Computed values

At the r2SCAN on r2SCAN+rVV10 geometries level, a surface Ru atom (bonded to 9 Ru, and to C of the adsorbate; 0.1 Å above the adsorbate-free surface's top heavy atom) beside the adsorbed product of the step Ni(CO)4 → Ni(CO)3* + CO* on pristine Ru(0001) (coverage 0.99 per nm²) (remark: the product may have lower forms) shows a ground-state partial charge on Ru from Bader analysis of 0.07 e and a Q_Bader of Ru (final state, incl. core-hole charge) of -0.24 e. At the r2SCAN on r2SCAN+rVV10 geometries level, a surface Ru atom (bonded to H, 6 Al and 4 Ru; level with the adsorbate-free surface's top heavy atom) beside reacted dicobalt hexacarbonyl tert-butylacetylene (split into C10H9Co2O4 (on Al and Ru), 2 × CO (on Ru) and H (on Ru)) on bare RuAl(110) (coverage 1.00 per nm²) (remark: other products may be lower) shows a ground-state partial charge on Ru from Bader analysis of -1.59 e and a Q_Bader of Ru (final state, incl. core-hole charge) of -1.48 e.